Relaxed structures from a DFT study of Mn at the coincidence interface of Ir(111) with N-terminated WC-type TaN(0001)

They can include metastable forms and reference structures, such as a clean host or a free molecule. Learned potentials proposed many of the starting structures, and made any amorphous part.

A periodic cell (Ir93MnN52Ta39, net moment 3.4 μB), relaxed in r2SCAN with the first 42 atoms held:
185
Lattice="10.8748 0 0 -5.4374 9.4178 0 -0.4424 0.3898 22.8331" pbc="T T T"
Ta 2.518 2.429 19.241
Ta 5.437 3.144 19.211
Ta 8.373 3.817 19.227
Ta 0.431 4.548 19.25
Ta 3.359 5.335 19.235
Ta 6.307 6.026 19.199
Ta -1.634 6.714 19.235
Ta -3.7 8.926 19.242
Ta 7.546 0.942 19.285
Ta -0.363 1.655 19.287
Ta 1.271 7.481 19.29
Ta 4.24 8.224 19.278
Ta -0.823 9.672 19.267
N 5.052 4.891 20.339
N -2.933 5.482 20.339
N 4.171 2.059 20.404
N 7.041 2.669 20.366
N -0.926 3.288 20.415
N 2.119 4.188 20.413
N -0.013 6.172 20.416
N 3.01 7.044 20.401
N 6.004 7.678 20.366
N -2.02 8.349 20.378
N 9.274 0.473 20.512
N 1.413 1.151 20.454
N 0.789 9.212 20.477
Ir 5.238 0.463 22.201
Ir -0.283 5.341 22.249
Ir -0.427 0.524 22.306
Ir 2.227 0.54 22.324
Ir 7.886 0.484 22.339
Ir 3.841 2.701 22.312
Ir 6.597 2.845 22.31
Ir -1.568 2.986 22.341
Ir 2.414 5.045 22.276
Ir 5.122 5.132 22.324
Ir -3.023 5.276 22.327
Ir 3.671 7.456 22.255
Ir -4.503 7.576 22.338
Ir -1.763 7.695 22.265
Ir 1.035 7.58 22.386
Ir 1.052 2.857 22.463
Ir -1.245 8.753 1.645
Ir 0.12 1.696 1.72
Ir 2.862 1.653 1.71
Ir 5.603 1.658 1.657
Ir 8.315 1.708 1.676
Ir 4.221 3.994 1.665
Ir 6.937 4.04 1.651
Ir -1.226 4.091 1.681
Ir 1.487 4.052 1.698
Ir -2.609 6.416 1.663
Ir 0.107 6.416 1.679
Ir 2.837 6.351 1.666
Ir 5.536 6.364 1.663
Ir -3.998 8.735 1.689
Ir 1.501 8.75 1.679
Ir 4.201 8.731 1.682
Ir 1.489 0.902 3.913
Ir 4.222 0.89 3.876
Ir 6.931 0.895 3.882
Ir 9.636 0.902 3.899
Ir 2.859 3.234 3.879
Ir 5.574 3.242 3.882
Ir 0.124 3.269 3.895
Ir 8.28 3.258 3.882
Ir -1.243 5.621 3.899
Ir 1.496 5.597 3.907
Ir 4.203 5.588 3.885
Ir 6.915 5.603 3.881
Ir 5.549 7.948 3.896
Ir -2.586 7.965 3.889
Ir 0.141 7.969 3.91
Ir 2.851 7.956 3.88
Ir 0.136 0.116 6.094
Ir 2.86 0.119 6.099
Ir 5.584 0.11 6.123
Ir 8.291 0.105 6.112
Ir -1.237 2.473 6.114
Ir 1.487 2.474 6.122
Ir 4.216 2.467 6.121
Ir 6.926 2.471 6.123
Ir -2.598 4.825 6.116
Ir 0.127 4.822 6.104
Ir 2.838 4.819 6.122
Ir 5.563 4.81 6.116
Ir -3.942 7.175 6.103
Ir -1.229 7.181 6.11
Ir 1.487 7.17 6.126
Ir 4.207 7.166 6.101
Ir 0.087 1.689 8.31
Ir 2.848 1.706 8.329
Ir 5.578 1.69 8.347
Ir 8.246 1.669 8.342
Ir 4.184 4.007 8.349
Ir 6.896 4.033 8.338
Ir -1.282 4.074 8.348
Ir 2.844 6.335 8.35
Ir -2.559 6.435 8.329
Ir 0.139 6.384 8.329
Ir 5.576 6.354 8.326
Ir 4.23 8.711 8.299
Ir -3.926 8.767 8.296
Ir -1.178 8.785 8.328
Ir 1.44 4.05 8.354
Ir 1.518 8.691 8.365
Ir -2.504 8.086 10.444
Ir 9.609 0.816 10.469
Ir 1.445 0.944 10.456
Ir 4.211 1.082 10.498
Ir -0.07 3.244 10.48
Ir 8.068 3.185 10.536
Ir 2.66 3.328 10.526
Ir 4.375 5.435 10.515
Ir -1.132 5.74 10.507
Ir 7.051 5.658 10.53
Ir 2.985 7.792 10.464
Ir 5.654 7.942 10.452
Ir 6.929 0.751 10.568
Mn 0.312 7.831 10.65
N -0.014 6.274 12.226
N 4.245 1.923 12.299
N 7.14 2.665 12.264
N 2.142 4.067 12.301
N 5.008 4.806 12.294
N -2.952 5.538 12.337
N 2.902 7.08 12.328
N 0.853 9.18 12.274
N 9.301 0.511 12.414
N 1.299 1.15 12.424
N -0.691 3.304 12.376
N 5.854 7.786 12.417
N -2.138 8.388 12.381
Ta 3.354 5.332 13.445
Ta 7.54 0.961 13.481
Ta 2.569 2.408 13.475
Ta 5.476 3.127 13.462
Ta 8.413 3.834 13.472
Ta 0.461 4.613 13.458
Ta 6.261 6.013 13.467
Ta -1.644 6.711 13.487
Ta 1.246 7.483 13.49
Ta 4.168 8.203 13.522
Ta -3.731 8.914 13.549
Ta -0.819 9.641 13.475
Ta -0.381 1.688 13.557
N 7.139 2.635 14.948
N 2.12 4.11 14.948
N 5.041 4.828 14.945
N 9.207 0.474 15.006
N 1.289 1.2 15.008
N 4.209 1.922 14.956
N -0.812 3.363 14.985
N -2.901 5.519 14.955
N 0.02 6.259 14.957
N 2.934 7.004 14.975
N 5.869 7.711 14.993
N -2.063 8.432 14.985
N 0.846 9.168 14.964
Ta 5.458 3.128 16.344
Ta 7.548 0.951 16.385
Ta -0.393 1.677 16.404
Ta 2.534 2.411 16.369
Ta 8.39 3.843 16.359
Ta 0.44 4.575 16.361
Ta 3.363 5.308 16.352
Ta 6.295 6.023 16.351
Ta -1.647 6.744 16.362
Ta 1.273 7.477 16.379
Ta 4.199 8.2 16.39
Ta -3.736 8.924 16.387
Ta -0.813 9.65 16.372
N 5.03 4.827 17.731
N -2.9 5.533 17.738
N 9.232 0.466 17.814
N 1.291 1.2 17.781
N 4.203 1.929 17.762
N 7.128 2.626 17.757
N -0.814 3.358 17.773
N 2.103 4.106 17.757
N 0.027 6.263 17.776
N 2.936 7 17.778
N 5.884 7.719 17.762
N -2.05 8.445 17.765
N 0.857 9.166 17.807

A periodic cell (Ir93MnN52Ta39, net moment 3.7 μB), relaxed in r2SCAN with the first 42 atoms held:
185
Lattice="10.8748 0 0 -5.4374 9.4178 0 -0.4424 0.3898 22.8331" pbc="T T T"
Ta 2.518 2.429 19.241
Ta 5.437 3.144 19.211
Ta 8.373 3.817 19.227
Ta 0.431 4.548 19.25
Ta 3.359 5.335 19.235
Ta 6.307 6.026 19.199
Ta -1.634 6.714 19.235
Ta -3.7 8.926 19.242
Ta 7.546 0.942 19.285
Ta -0.363 1.655 19.287
Ta 1.271 7.481 19.29
Ta 4.24 8.224 19.278
Ta -0.823 9.672 19.267
N 5.052 4.891 20.339
N -2.933 5.482 20.339
N 4.171 2.059 20.404
N 7.041 2.669 20.366
N -0.926 3.288 20.415
N 2.119 4.188 20.413
N -0.013 6.172 20.416
N 3.01 7.044 20.401
N 6.004 7.678 20.366
N -2.02 8.349 20.378
N 9.274 0.473 20.512
N 1.413 1.151 20.454
N 0.789 9.212 20.477
Ir 5.238 0.463 22.201
Ir -0.283 5.341 22.249
Ir -0.427 0.524 22.306
Ir 2.227 0.54 22.324
Ir 7.886 0.484 22.339
Ir 3.841 2.701 22.312
Ir 6.597 2.845 22.31
Ir -1.568 2.986 22.341
Ir 2.414 5.045 22.276
Ir 5.122 5.132 22.324
Ir -3.023 5.276 22.327
Ir 3.671 7.456 22.255
Ir -4.503 7.576 22.338
Ir -1.763 7.695 22.265
Ir 1.035 7.58 22.386
Ir 1.052 2.857 22.463
Ir -1.252 8.751 1.642
Ir 2.855 1.65 1.709
Ir 0.112 1.693 1.719
Ir 5.596 1.655 1.656
Ir 8.308 1.706 1.677
Ir 1.479 4.047 1.703
Ir 4.215 3.99 1.665
Ir 6.931 4.038 1.651
Ir -1.233 4.087 1.684
Ir 2.83 6.347 1.666
Ir -2.615 6.413 1.662
Ir 0.099 6.412 1.678
Ir 5.529 6.361 1.661
Ir -4.005 8.733 1.688
Ir 1.494 8.747 1.678
Ir 4.194 8.728 1.682
Ir 1.477 0.896 3.912
Ir 4.209 0.882 3.875
Ir 6.917 0.888 3.883
Ir 9.62 0.899 3.903
Ir 2.846 3.228 3.881
Ir 5.561 3.235 3.881
Ir 0.11 3.264 3.905
Ir 8.265 3.253 3.884
Ir -1.255 5.614 3.901
Ir 1.483 5.59 3.905
Ir 4.191 5.582 3.883
Ir 6.901 5.599 3.878
Ir 2.838 7.949 3.877
Ir 5.537 7.945 3.891
Ir -2.6 7.959 3.882
Ir 0.128 7.962 3.909
Ir 0.112 0.108 6.091
Ir 2.839 0.11 6.102
Ir -1.258 2.471 6.117
Ir 1.468 2.461 6.119
Ir 4.196 2.455 6.121
Ir 6.907 2.46 6.122
Ir -2.62 4.82 6.116
Ir 0.106 4.822 6.12
Ir 2.82 4.808 6.123
Ir 5.544 4.798 6.115
Ir -3.965 7.169 6.096
Ir -1.253 7.178 6.103
Ir 1.467 7.163 6.118
Ir 4.191 7.159 6.095
Ir 0.124 9.516 6.124
Ir 2.829 9.51 6.117
Ir 0.06 1.678 8.308
Ir 2.83 1.694 8.336
Ir 8.224 1.653 8.337
Ir 1.415 4.026 8.348
Ir 4.178 3.992 8.34
Ir 6.875 4.018 8.338
Ir 2.821 6.328 8.335
Ir 5.556 6.342 8.321
Ir -2.58 6.435 8.332
Ir 0.11 6.398 8.33
Ir 4.201 8.7 8.297
Ir -3.959 8.763 8.294
Ir -1.206 8.77 8.331
Ir 5.564 1.661 8.355
Ir -1.316 4.071 8.351
Ir 1.475 8.672 8.377
Ir -2.548 8.086 10.44
Ir 9.572 0.805 10.467
Ir 1.407 0.936 10.454
Ir 4.205 1.04 10.505
Ir 8.006 3.118 10.531
Ir -0.12 3.249 10.466
Ir 2.668 3.273 10.529
Ir 4.355 5.408 10.511
Ir 7.038 5.638 10.53
Ir -1.154 5.847 10.514
Ir 2.965 7.794 10.463
Ir 5.62 7.928 10.452
Ir 6.876 0.657 10.563
Mn 1.43 5.634 10.69
N 0.042 6.227 12.224
N 4.258 1.927 12.289
N 7.151 2.687 12.288
N 2.141 4.106 12.309
N 5.032 4.814 12.291
N -2.918 5.531 12.317
N 2.917 7.095 12.341
N 0.899 9.212 12.288
N 9.31 0.521 12.418
N 1.299 1.157 12.419
N -0.684 3.335 12.382
N 5.858 7.792 12.416
N -2.109 8.4 12.357
Ta -0.799 9.645 13.447
Ta 7.562 0.982 13.482
Ta 2.58 2.425 13.473
Ta 5.48 3.143 13.464
Ta 8.428 3.847 13.475
Ta 0.478 4.603 13.516
Ta 3.385 5.338 13.475
Ta 6.289 6.025 13.467
Ta -1.615 6.72 13.462
Ta 1.25 7.501 13.472
Ta 4.186 8.207 13.528
Ta -3.709 8.916 13.535
Ta -0.361 1.705 13.552
N 5.056 4.836 14.947
N -2.883 5.532 14.948
N 9.224 0.48 15.009
N 1.304 1.206 15.003
N 4.216 1.928 14.951
N 7.146 2.646 14.956
N -0.795 3.37 14.993
N 2.144 4.112 14.965
N 0.032 6.273 14.958
N 2.952 7.01 14.98
N 5.888 7.716 14.991
N -2.05 8.435 14.973
N 0.857 9.174 14.959
Ta 5.468 3.132 16.345
Ta 7.557 0.956 16.384
Ta -0.382 1.681 16.404
Ta 2.546 2.413 16.37
Ta 8.399 3.848 16.361
Ta 0.451 4.581 16.374
Ta 3.375 5.314 16.361
Ta 6.308 6.029 16.35
Ta -1.636 6.751 16.357
Ta 1.283 7.483 16.375
Ta 4.211 8.206 16.392
Ta -3.724 8.928 16.381
Ta -0.804 9.654 16.364
N 5.039 4.83 17.733
N -2.893 5.538 17.737
N 9.237 0.469 17.814
N 1.297 1.201 17.781
N 4.21 1.93 17.761
N 7.134 2.629 17.758
N -0.809 3.36 17.775
N 2.11 4.108 17.762
N 0.032 6.27 17.778
N 2.942 7.005 17.78
N 5.893 7.722 17.762
N -2.042 8.449 17.761
N 0.863 9.17 17.804

A periodic cell (Ir93MnN52Ta39, net moment 3.6 μB), relaxed in r2SCAN with the first 42 atoms held:
185
Lattice="10.8748 0 0 -5.4374 9.4178 0 -0.4424 0.3898 22.8331" pbc="T T T"
Ta 2.518 2.429 19.241
Ta 5.437 3.144 19.211
Ta 8.373 3.817 19.227
Ta 0.431 4.548 19.25
Ta 3.359 5.335 19.235
Ta 6.307 6.026 19.199
Ta -1.634 6.714 19.235
Ta -3.7 8.926 19.242
Ta 7.546 0.942 19.285
Ta -0.363 1.655 19.287
Ta 1.271 7.481 19.29
Ta 4.24 8.224 19.278
Ta -0.823 9.672 19.267
N 5.052 4.891 20.339
N -2.933 5.482 20.339
N 4.171 2.059 20.404
N 7.041 2.669 20.366
N -0.926 3.288 20.415
N 2.119 4.188 20.413
N -0.013 6.172 20.416
N 3.01 7.044 20.401
N 6.004 7.678 20.366
N -2.02 8.349 20.378
N 9.274 0.473 20.512
N 1.413 1.151 20.454
N 0.789 9.212 20.477
Ir 5.238 0.463 22.201
Ir -0.283 5.341 22.249
Ir -0.427 0.524 22.306
Ir 2.227 0.54 22.324
Ir 7.886 0.484 22.339
Ir 3.841 2.701 22.312
Ir 6.597 2.845 22.31
Ir -1.568 2.986 22.341
Ir 2.414 5.045 22.276
Ir 5.122 5.132 22.324
Ir -3.023 5.276 22.327
Ir 3.671 7.456 22.255
Ir -4.503 7.576 22.338
Ir -1.763 7.695 22.265
Ir 1.035 7.58 22.386
Ir 1.052 2.857 22.463
Ir -1.247 8.754 1.64
Ir 0.118 1.695 1.72
Ir 2.86 1.654 1.711
Ir 5.601 1.658 1.657
Ir 8.314 1.708 1.677
Ir 4.22 3.994 1.666
Ir 6.936 4.04 1.652
Ir -1.227 4.089 1.681
Ir 1.485 4.05 1.701
Ir -2.61 6.416 1.662
Ir 0.105 6.415 1.677
Ir 2.837 6.35 1.664
Ir 5.536 6.364 1.664
Ir -4 8.736 1.689
Ir 4.2 8.732 1.684
Ir 1.5 8.75 1.677
Ir 1.486 0.904 3.917
Ir 4.217 0.889 3.876
Ir 6.926 0.893 3.883
Ir 9.631 0.904 3.905
Ir 2.854 3.236 3.881
Ir 5.571 3.241 3.88
Ir 0.12 3.271 3.904
Ir 8.275 3.258 3.883
Ir -1.243 5.62 3.894
Ir 1.492 5.599 3.899
Ir 4.201 5.588 3.886
Ir 6.914 5.602 3.882
Ir 5.548 7.95 3.898
Ir -2.588 7.965 3.886
Ir 0.137 7.967 3.901
Ir 2.85 7.956 3.877
Ir 0.127 0.118 6.099
Ir 2.852 0.116 6.101
Ir -1.24 2.477 6.116
Ir 1.48 2.478 6.124
Ir 4.206 2.467 6.122
Ir 6.921 2.464 6.123
Ir -2.595 4.827 6.111
Ir 0.122 4.834 6.12
Ir 2.83 4.826 6.116
Ir 5.563 4.807 6.117
Ir -3.948 7.175 6.098
Ir -1.231 7.184 6.106
Ir 1.484 7.173 6.117
Ir 4.204 7.168 6.1
Ir 0.136 9.518 6.115
Ir 2.843 9.517 6.116
Ir 0.082 1.697 8.315
Ir 2.83 1.702 8.323
Ir 5.575 1.662 8.339
Ir 8.249 1.655 8.326
Ir 4.175 4.015 8.333
Ir 6.908 4.03 8.324
Ir -2.551 6.439 8.329
Ir 0.142 6.402 8.333
Ir 5.58 6.359 8.313
Ir 4.218 8.713 8.299
Ir -3.941 8.764 8.296
Ir -1.193 8.777 8.332
Ir -1.281 4.085 8.369
Ir 1.438 4.056 8.36
Ir 2.836 6.347 8.354
Ir 1.493 8.672 8.386
Ir -2.538 8.067 10.441
Ir 9.591 0.818 10.468
Ir 1.428 0.941 10.454
Ir 4.173 1.02 10.5
Ir 8.102 3.131 10.53
Ir -0.059 3.262 10.495
Ir 2.662 3.317 10.525
Ir 4.343 5.487 10.51
Ir 7.1 5.645 10.526
Ir -1.038 5.877 10.523
Ir 2.966 7.82 10.477
Ir 5.632 7.933 10.451
Ir 6.886 0.672 10.564
Mn 5.535 3.214 10.629
N -0.009 6.255 12.23
N 4.248 1.92 12.311
N 7.134 2.684 12.292
N 2.148 4.061 12.303
N 5.019 4.808 12.303
N -2.951 5.535 12.343
N 2.921 7.081 12.31
N 0.889 9.209 12.278
N 9.292 0.514 12.416
N 1.299 1.153 12.422
N -0.715 3.302 12.371
N 5.85 7.78 12.418
N -2.131 8.401 12.361
Ta 0.461 4.601 13.444
Ta 1.238 7.48 13.427
Ta 7.547 0.974 13.487
Ta 2.57 2.408 13.486
Ta 5.468 3.133 13.515
Ta 8.405 3.843 13.489
Ta 3.358 5.324 13.457
Ta 6.268 6.015 13.485
Ta -1.645 6.717 13.462
Ta 4.179 8.203 13.527
Ta -3.728 8.913 13.544
Ta -0.802 9.639 13.454
Ta -0.377 1.687 13.558
N 0.025 6.261 14.943
N 9.212 0.474 15.008
N 1.293 1.2 15.007
N 4.211 1.922 14.965
N 7.137 2.64 14.966
N -0.81 3.363 14.986
N 2.124 4.108 14.95
N 5.041 4.829 14.957
N -2.897 5.523 14.959
N 2.939 6.997 14.965
N 5.873 7.711 14.995
N -2.059 8.432 14.975
N 0.848 9.165 14.952
Ta 7.55 0.949 16.387
Ta -0.39 1.677 16.404
Ta 2.536 2.41 16.373
Ta 5.459 3.127 16.362
Ta 8.393 3.844 16.365
Ta 0.442 4.577 16.358
Ta 3.362 5.309 16.355
Ta 6.299 6.025 16.357
Ta -1.642 6.746 16.355
Ta 1.275 7.476 16.362
Ta 4.201 8.2 16.39
Ta -3.732 8.923 16.384
Ta -0.81 9.647 16.367
N 5.029 4.83 17.736
N -2.897 5.536 17.739
N 9.233 0.466 17.814
N 1.292 1.199 17.782
N 4.203 1.925 17.765
N 7.132 2.624 17.762
N -0.811 3.359 17.773
N 2.102 4.106 17.757
N 0.029 6.265 17.771
N 2.934 7.001 17.776
N 5.886 7.721 17.763
N -2.047 8.445 17.762
N 0.859 9.164 17.802

A periodic cell (Ir92MnN52Ta39, net moment 3 μB), relaxed in r2SCAN with the first 42 atoms held:
184
Lattice="10.8748 0 0 -5.4374 9.4178 0 -0.4424 0.3898 22.8331" pbc="T T T"
Ta 2.518 2.429 19.241
Ta 5.437 3.144 19.211
Ta 8.373 3.817 19.227
Ta 0.431 4.548 19.25
Ta 3.359 5.335 19.235
Ta 6.307 6.026 19.199
Ta -1.634 6.714 19.235
Ta -3.7 8.926 19.242
Ta 7.546 0.942 19.285
Ta -0.363 1.655 19.287
Ta 1.271 7.481 19.29
Ta 4.24 8.224 19.278
Ta -0.823 9.672 19.267
N 5.052 4.891 20.339
N -2.933 5.482 20.339
N 4.171 2.059 20.404
N 7.041 2.669 20.366
N -0.926 3.288 20.415
N 2.119 4.188 20.413
N -0.013 6.172 20.416
N 3.01 7.044 20.401
N 6.004 7.678 20.366
N -2.02 8.349 20.378
N 9.274 0.473 20.512
N 1.413 1.151 20.454
N 0.789 9.212 20.477
Ir 5.238 0.463 22.201
Ir -0.283 5.341 22.249
Ir -0.427 0.524 22.306
Ir 2.227 0.54 22.324
Ir 7.886 0.484 22.339
Ir 3.841 2.701 22.312
Ir 6.597 2.845 22.31
Ir -1.568 2.986 22.341
Ir 2.414 5.045 22.276
Ir 5.122 5.132 22.324
Ir -3.023 5.276 22.327
Ir 3.671 7.456 22.255
Ir -4.503 7.576 22.338
Ir -1.763 7.695 22.265
Ir 1.035 7.58 22.386
Ir 1.052 2.857 22.463
Ir -1.251 8.758 1.647
Ir 0.117 1.698 1.721
Ir 2.857 1.661 1.721
Ir 5.596 1.66 1.66
Ir 8.312 1.711 1.68
Ir 4.218 3.997 1.669
Ir 6.934 4.043 1.654
Ir -1.23 4.093 1.685
Ir 1.483 4.051 1.702
Ir -2.613 6.419 1.665
Ir 0.103 6.419 1.677
Ir 2.835 6.354 1.667
Ir 5.534 6.369 1.666
Ir -4.001 8.741 1.692
Ir 4.198 8.735 1.688
Ir 1.498 8.753 1.678
Ir 1.476 0.905 3.93
Ir 4.217 0.891 3.885
Ir 6.925 0.9 3.883
Ir 9.628 0.91 3.91
Ir 2.85 3.243 3.891
Ir 5.567 3.246 3.884
Ir 0.114 3.276 3.907
Ir 8.272 3.264 3.888
Ir -1.249 5.626 3.903
Ir 1.487 5.602 3.902
Ir 4.199 5.595 3.884
Ir 6.909 5.608 3.887
Ir -2.592 7.969 3.89
Ir 0.136 7.972 3.907
Ir 2.847 7.96 3.883
Ir 5.544 7.954 3.905
Ir 0.117 0.122 6.115
Ir 2.846 0.123 6.115
Ir 5.564 0.118 6.115
Ir 8.273 0.104 6.124
Ir -1.25 2.483 6.126
Ir 1.469 2.483 6.134
Ir 4.2 2.472 6.125
Ir 6.915 2.476 6.127
Ir -2.608 4.835 6.125
Ir 0.12 4.843 6.125
Ir 2.832 4.813 6.108
Ir 5.555 4.816 6.124
Ir -3.954 7.185 6.106
Ir -1.233 7.192 6.113
Ir 1.487 7.179 6.125
Ir 4.197 7.17 6.116
Ir 0.066 1.707 8.328
Ir 2.829 1.718 8.337
Ir 4.167 4.02 8.347
Ir 6.895 4.041 8.342
Ir 0.154 6.419 8.338
Ir 5.564 6.365 8.342
Ir -2.551 6.459 8.338
Ir 4.194 8.711 8.331
Ir -3.952 8.774 8.312
Ir -1.196 8.794 8.335
Ir 5.572 1.687 8.354
Ir 8.236 1.66 8.351
Ir -1.289 4.103 8.368
Ir 1.427 4.068 8.365
Ir 2.839 6.358 8.358
Ir 1.471 8.702 8.363
Ir -2.504 8.101 10.442
Ir 6.861 0.693 10.544
Ir 9.58 0.819 10.465
Ir 1.415 0.949 10.46
Ir 4.194 1.094 10.505
Ir 8.01 3.125 10.537
Ir -0.099 3.295 10.499
Ir 2.654 3.336 10.522
Ir 4.42 5.399 10.514
Ir 7.111 5.654 10.529
Ir -0.997 5.905 10.523
Mn 2.925 7.743 10.533
Ir 5.619 7.937 10.458
N 0.012 6.258 12.233
N 4.254 1.92 12.301
N 7.147 2.676 12.285
N 2.151 4.048 12.309
N 5.021 4.802 12.306
N -2.941 5.537 12.339
N 2.937 7.061 12.333
N 0.918 9.188 12.253
N 9.295 0.48 12.406
N 1.292 1.153 12.422
N -0.714 3.302 12.378
N 5.858 7.781 12.416
N -2.114 8.399 12.364
Ta 0.468 4.597 13.448
Ta 3.36 5.328 13.447
Ta 1.252 7.475 13.438
Ta -0.789 9.632 13.441
Ta 7.555 0.966 13.476
Ta -0.379 1.677 13.549
Ta 2.575 2.395 13.481
Ta 5.482 3.129 13.47
Ta 8.412 3.835 13.479
Ta 6.273 6.012 13.477
Ta -1.634 6.71 13.461
Ta 4.177 8.184 13.53
Ta -3.716 8.905 13.537
N 0.029 6.254 14.945
N 0.854 9.162 14.946
N 9.218 0.469 15.005
N 1.295 1.194 15.003
N 4.216 1.916 14.953
N 7.142 2.635 14.957
N -0.806 3.356 14.986
N 2.127 4.103 14.951
N 5.047 4.825 14.95
N -2.892 5.519 14.956
N 2.945 6.993 14.977
N 5.883 7.704 14.992
N -2.054 8.427 14.973
Ta 5.463 3.124 16.346
Ta 7.553 0.947 16.382
Ta -0.387 1.674 16.402
Ta 2.54 2.406 16.368
Ta 8.396 3.84 16.361
Ta 0.446 4.572 16.358
Ta 3.367 5.304 16.354
Ta 6.302 6.02 16.353
Ta -1.639 6.742 16.355
Ta 1.278 7.473 16.365
Ta 4.206 8.197 16.391
Ta -3.728 8.92 16.382
Ta -0.806 9.645 16.361
N 5.033 4.825 17.733
N -2.895 5.533 17.738
N 9.235 0.465 17.813
N 1.294 1.197 17.78
N 4.207 1.925 17.761
N 7.132 2.622 17.758
N -0.81 3.355 17.772
N 2.104 4.103 17.757
N 0.031 6.262 17.772
N 2.937 6.999 17.777
N 5.889 7.718 17.762
N -2.044 8.443 17.761
N 0.861 9.164 17.801

A periodic cell (Ir92MnN52Ta39, net moment 3.3 μB), relaxed in r2SCAN with the first 42 atoms held:
184
Lattice="10.8748 0 0 -5.4374 9.4178 0 -0.4424 0.3898 22.8331" pbc="T T T"
Ta 2.518 2.429 19.241
Ta 5.437 3.144 19.211
Ta 8.373 3.817 19.227
Ta 0.431 4.548 19.25
Ta 3.359 5.335 19.235
Ta 6.307 6.026 19.199
Ta -1.634 6.714 19.235
Ta -3.7 8.926 19.242
Ta 7.546 0.942 19.285
Ta -0.363 1.655 19.287
Ta 1.271 7.481 19.29
Ta 4.24 8.224 19.278
Ta -0.823 9.672 19.267
N 5.052 4.891 20.339
N -2.933 5.482 20.339
N 4.171 2.059 20.404
N 7.041 2.669 20.366
N -0.926 3.288 20.415
N 2.119 4.188 20.413
N -0.013 6.172 20.416
N 3.01 7.044 20.401
N 6.004 7.678 20.366
N -2.02 8.349 20.378
N 9.274 0.473 20.512
N 1.413 1.151 20.454
N 0.789 9.212 20.477
Ir 5.238 0.463 22.201
Ir -0.283 5.341 22.249
Ir -0.427 0.524 22.306
Ir 2.227 0.54 22.324
Ir 7.886 0.484 22.339
Ir 3.841 2.701 22.312
Ir 6.597 2.845 22.31
Ir -1.568 2.986 22.341
Ir 2.414 5.045 22.276
Ir 5.122 5.132 22.324
Ir -3.023 5.276 22.327
Ir 3.671 7.456 22.255
Ir -4.503 7.576 22.338
Ir -1.763 7.695 22.265
Ir 1.035 7.58 22.386
Ir 1.052 2.857 22.463
Ir -1.243 8.756 1.644
Ir 0.122 1.699 1.721
Ir 2.864 1.656 1.712
Ir 5.605 1.661 1.658
Ir 8.318 1.711 1.678
Ir 4.222 3.999 1.667
Ir 6.939 4.042 1.653
Ir -1.223 4.092 1.685
Ir 1.491 4.054 1.705
Ir -2.606 6.418 1.665
Ir 0.11 6.417 1.681
Ir 2.843 6.355 1.672
Ir 5.539 6.368 1.667
Ir -3.995 8.739 1.69
Ir 4.204 8.734 1.686
Ir 1.505 8.75 1.681
Ir 1.493 0.907 3.921
Ir 4.225 0.892 3.88
Ir 6.933 0.901 3.882
Ir 9.639 0.91 3.905
Ir 2.861 3.235 3.884
Ir 5.578 3.242 3.882
Ir 0.125 3.274 3.907
Ir 8.281 3.264 3.89
Ir -1.238 5.625 3.9
Ir 1.497 5.595 3.913
Ir 4.209 5.589 3.895
Ir 6.922 5.607 3.88
Ir -2.581 7.971 3.889
Ir 0.146 7.972 3.91
Ir 2.856 7.965 3.886
Ir 5.556 7.955 3.899
Ir 0.135 0.124 6.1
Ir 2.866 0.124 6.109
Ir 5.589 0.115 6.129
Ir -1.235 2.48 6.123
Ir 1.489 2.481 6.132
Ir 4.223 2.472 6.127
Ir 6.932 2.48 6.136
Ir -2.586 4.832 6.122
Ir 0.132 4.838 6.131
Ir 2.846 4.821 6.133
Ir 5.566 4.817 6.107
Ir -3.94 7.183 6.1
Ir -1.219 7.19 6.111
Ir 1.495 7.172 6.121
Ir 4.213 7.171 6.103
Ir 2.849 9.515 6.108
Ir 0.077 1.714 8.325
Ir 2.854 1.714 8.335
Ir 8.254 1.675 8.34
Ir 6.932 4.059 8.332
Ir -2.541 6.447 8.334
Ir 0.157 6.413 8.335
Ir 5.589 6.354 8.325
Ir 4.227 8.724 8.299
Ir -3.931 8.777 8.298
Ir -1.175 8.791 8.334
Ir 5.615 1.688 8.383
Ir 4.204 4.005 8.351
Ir -1.257 4.095 8.367
Ir 1.454 4.06 8.376
Ir 2.852 6.347 8.357
Ir 1.513 8.684 8.381
Ir 5.64 7.937 10.448
Ir -2.505 8.108 10.442
Ir 9.587 0.815 10.467
Ir 1.425 0.955 10.453
Ir 4.211 1.07 10.505
Ir -0.097 3.257 10.513
Ir 2.696 3.325 10.523
Ir 4.406 5.409 10.52
Ir 7.098 5.671 10.511
Ir -1.028 5.885 10.518
Ir 2.995 7.788 10.479
Ir 6.857 0.611 10.577
Mn 7.988 3.114 10.607
N -0.024 6.243 12.232
N 4.24 1.911 12.302
N 7.112 2.641 12.307
N -0.844 3.333 12.347
N 2.14 4.052 12.291
N 5.007 4.791 12.305
N -2.951 5.479 12.324
N 2.899 7.076 12.316
N 0.887 9.188 12.3
N 9.274 0.501 12.409
N 1.285 1.141 12.419
N 5.849 7.778 12.415
N -2.134 8.393 12.369
Ta 0.447 4.57 13.434
Ta 3.347 5.333 13.44
Ta 1.217 7.464 13.437
Ta 7.539 0.972 13.486
Ta -0.383 1.696 13.536
Ta 2.555 2.399 13.478
Ta 5.469 3.125 13.474
Ta 8.372 3.829 13.522
Ta 6.262 6.007 13.469
Ta -1.662 6.698 13.456
Ta 4.175 8.198 13.522
Ta -3.735 8.904 13.547
Ta -0.817 9.631 13.453
N 2.115 4.102 14.944
N 5.036 4.827 14.95
N 0.015 6.248 14.938
N 9.213 0.471 15.002
N 1.283 1.199 15.003
N 4.202 1.916 14.957
N 7.125 2.628 14.977
N -0.808 3.355 14.985
N -2.908 5.525 14.963
N 2.933 6.992 14.963
N 5.867 7.709 14.992
N -2.067 8.428 14.977
N 0.84 9.158 14.957
Ta 3.358 5.304 16.349
Ta 7.545 0.944 16.387
Ta -0.393 1.674 16.399
Ta 2.531 2.407 16.368
Ta 5.452 3.124 16.351
Ta 8.387 3.84 16.369
Ta 0.438 4.571 16.355
Ta 6.291 6.022 16.352
Ta -1.649 6.741 16.354
Ta 1.27 7.47 16.363
Ta 4.196 8.197 16.388
Ta -3.737 8.921 16.384
Ta -0.816 9.644 16.366
N 5.026 4.826 17.733
N -2.902 5.534 17.739
N 9.232 0.464 17.813
N 1.289 1.198 17.78
N 4.2 1.925 17.764
N 7.125 2.621 17.762
N -0.814 3.355 17.773
N 2.099 4.104 17.755
N 0.026 6.261 17.771
N 2.931 6.998 17.775
N 5.882 7.718 17.762
N -2.05 8.442 17.762
N 0.855 9.161 17.803
